DFT results

r2SCAN run on hexagonal CoYP (space group P6_3/mmc, No. 194) finished: perceptual lightness L* = 77, CIE a* = -1, CIE 1976 b* coordinate = 21, chroma (C*ab) = 21
r²SCAN+rVV10 run on tetragonal CeCs2Se2I2 (space group I4/mmm, No. 139) finished: distance between the nearest cerium and selenium atoms = 2.78 angstrom, distance between the nearest cerium and iodine atoms = 3.15 angstrom, distance between the nearest cesium and selenium atoms = 3.75 angstrom
HSE06 run on hexagonal Sr7Br2Cl12 (space group P-6, No. 174) finished: calculated energy gap = 6.06 eV
r²SCAN+rVV10 run on monoclinic AuO (space group P2_1/c, No. 14) finished: electron effective mass along [010] = 2.0 m_e, conduction-band effective mass at 4° from the c axis = 2.2 m_e, me* (4° from a*) = 7.9 m_e
r2SCAN run on Y6AlS5 (space group C2/m) finished: stiffness coefficient c44 = 71.6 GPa, stiffness coefficient c55 = 71.7 GPa, stiffness coefficient c66 = 53.7 GPa, stiffness coefficient c15 = -23.8 GPa, stiffness coefficient c25 = 23.3 GPa, stiffness coefficient c35 = 0.6 GPa
r²SCAN+U run on rhombohedral NiZnLa2O6 (space group R-3, No. 148) finished: Vzz(O) = 11.3 ×10²¹ V/m², ηQ(O) = 0.05, magnitude of the O quadrupole coupling constant = 7.02 MHz, position of the highest-frequency peak in the oxygen NQR spectrum = 2.11 MHz
HSE06 run on monoclinic VO2 (space group Cc, No. 9) finished: calculated lowest direct bandgap = 2.11 eV
r2SCAN run on orthorhombic CoMg4La (space group Pmma, No. 51) finished: magnetic moment per atom = 0.00 Bohr magnetons per atom
r2SCAN run on orthorhombic Ga3Ca2 (space group Fdd2, No. 43) finished: ħω_p (intraband, unscreened) = 3.23 eV, lowest principal unscreened plasma frequency = 2.77 eV, lowest bulk plasmon energy = 12.57 eV, plasmonic quality factor −ε1/ε2 at 633 nm = 0.33, percentage of solar radiation absorbed by an opaque slab = 38 %, visible light transmission (VLT) through a 10 nm film = 22 %
r2SCAN run on orthorhombic ordered Hf0.5Zr0.5Zn2 (space group Immm, No. 71) (remark: metallic, and in good metals electrons carry most of the heat) finished: ratio of bulk to shear moduli (K/G) = 1.52, longitudinal wave speed cL = 5.04 km/s, transverse speed of sound = 2.98 km/s, mean sound velocity vm = 3.30 km/s, Debye temperature θD = 385 K, minimum phonon thermal conductivity = 0.94 W m⁻¹ K⁻¹
r2SCAN run on rhombohedral Np3MnLi3Se8 (space group R-3m, No. 166) finished: density of electronic states at εF = 0.42 per eV per atom
HSE06 run on triclinic Ti11Ba4O26 (space group P1, No. 1) finished: calculated band gap including spin-orbit coupling = 4.20 eV
r2SCAN run on trigonal Sn2CuPt (space group P-3m1, No. 164) finished: G = 38.1 GPa, Young's modulus (Y) = 102 GPa, Poisson's ratio = 0.34, density ρ = 10.6 g/cm^3, bulk modulus B = 109 GPa, AU = 1.0
r²SCAN+U run on YBi2FeO6 (space group R3) finished: number of electrons in occupied 4d states per Y atom = 1.2, Y 4d-band center vs. VBM (occupied states) = -3.07 eV, number of electrons in occupied 6s states per Bi atom = 1.7, Bi 6s-band center vs. VBM (occupied states) = -8.26 eV, number of electrons in occupied 6p states per Bi atom = 1.4, Bi 6p-band center vs. VBM (occupied states) = -3.41 eV
r2SCAN run on orthorhombic MnLa2N3 (space group Immm, No. 71) finished: Bader partial charge averaged over La sites = 1.83 e, Bader partial charge averaged over Mn sites = 1.26 e, Bader partial charge averaged over N sites = -1.64 e
r²SCAN+rVV10 run on triclinic C12H8CuN5S2 (space group P-1, No. 2) finished: number of electrons in occupied 1s states per H atom = 0.6, H 1s-band center vs. VBM (occupied states) = -6.76 eV, number of electrons in occupied 3p states per S atom = 3.8, S 3p-band center vs. VBM (occupied states) = -4.41 eV
r²SCAN+rVV10 run on monoclinic RhNi2Se6 (space group C2/m, No. 12) finished: interband ε2 at 0.5 eV = 48, interband ε2 at 0.75 eV = 46, interband ε2 at 1 eV = 41, interband ε2 at 1.25 eV = 34, interband ε2 at 1.5 eV = 30, interband ε2 at 2 eV = 19
r2SCAN run on tetragonal In2Ti2Mg (space group P4/mbm, No. 127) finished: magnetic moment per atom = 0.00 Bohr magnetons per atom
r2SCAN run on tetragonal RhTaCa (space group P4/nmm, No. 129) finished: density of electronic states at εF = 0.56 per eV per atom
r2SCAN run on orthorhombic TlTb2 (space group Pmmn, No. 59) finished: σ_abs/V for a small spherical nanoparticle in water at λ = 400–700 nm = 17 μm²/μm³, σ_abs/V for a small spherical nanoparticle in water at λ = 700–1350 nm = 4.9 μm²/μm³
r2SCAN run on tetragonal Sn2AuIrLa (space group P4/nmm, No. 129) finished: real part of the dielectric function at 633 nm = -1.5, imaginary part of the relative permittivity at 633 nm = 13
r²SCAN+rVV10 run on AuScSnSe3 (space group Pnma) finished: Bader partial charge averaged over Au sites = -0.08 e, Bader partial charge averaged over Sc sites = 1.78 e, Bader partial charge averaged over Sn sites = 0.96 e, Bader partial charge averaged over Se sites = -0.88 e
r2SCAN run on Ca2Ni3GaSi4 (space group P-4m2) finished: real part of the dielectric function at 633 nm = -1.8, imaginary part of the relative permittivity at 633 nm = 10
r2SCAN run on monoclinic InCu5 (space group C2/m, No. 12) finished: ħω_p (intraband, unscreened) = 8.91 eV, lowest principal unscreened plasma frequency = 8.76 eV, lowest bulk plasmon energy = 11.16 eV, plasmonic quality factor −ε1/ε2 at 633 nm = 4.5, percentage of solar radiation absorbed by an opaque slab = 19 %, visible light transmission (VLT) through a 10 nm film = 54 %
r2SCAN run on hexagonal Al3NiY8 (space group P6_3mc, No. 186) (remark: metallic, and in good metals electrons carry most of the heat) finished: ratio of bulk to shear moduli (K/G) = 1.87, longitudinal wave speed cL = 4.59 km/s, transverse speed of sound = 2.56 km/s, mean sound velocity vm = 2.85 km/s, Debye temperature θD = 286 K, minimum phonon thermal conductivity = 0.61 W m⁻¹ K⁻¹
r2SCAN run on hexagonal WTiP (space group P-62m, No. 189) finished: G = 123 GPa, Young's modulus (Y) = 314 GPa, Poisson's ratio = 0.28, density ρ = 10.2 g/cm^3, bulk modulus B = 234 GPa, AU = 0.08
r2SCAN run on orthorhombic BiIn6La (space group Cmmm, No. 65) finished: interband ε2 at 3 eV = 11, interband ε2 at 5 eV = 3.6
r2SCAN run on monoclinic Cu4Rh3Zr2 (space group C2/m, No. 12) finished: reflectivity at 450 nm = 56 %, reflectivity at 550 nm = 54 %, reflectivity at 633 nm = 50 %, reflectivity at 650 nm = 50 %
r²SCAN + spin-orbit coupling run on Na2BiAsSe4 (space group P2/m) finished: valence-band spin-splitting energy = 0.00 meV, α (VB spin splitting) = 0.00 eV Å, spin-splitting energy ΔE (CB) = 0.00 meV, spin-splitting parameter α of the conduction band = 0.00 eV Å
r2SCAN run on cubic ZnIrMgSc (space group F-43m, No. 216) (remark: metallic, and in good metals electrons carry most of the heat) finished: ratio of bulk to shear moduli (K/G) = 2.60, longitudinal wave speed cL = 4.63 km/s, transverse speed of sound = 2.33 km/s, mean sound velocity vm = 2.62 km/s, Debye temperature θD = 306 K, minimum phonon thermal conductivity = 0.80 W m⁻¹ K⁻¹
r2SCAN run on Sc3RuGa2AlGe2 (space group Amm2) finished: ρ × λ (worst axis) = 57.4 ×10⁻¹⁶ Ω m²
r2SCAN run on Zr3Ni2PdZn3 (space group P-62m) finished: Drude plasma frequency = 3.66 eV, root mean square (RMS) electron velocity on the Fermi surface = 3.57 ×10⁵ m/s, ρ0λ product = 13.8 ×10⁻¹⁶ Ω m², lowest plasma frequency ωp = 3.02 eV, ħω_p (max) = 4.67 eV, resistivity × MFP along the best axis = 8.90 ×10⁻¹⁶ Ω m²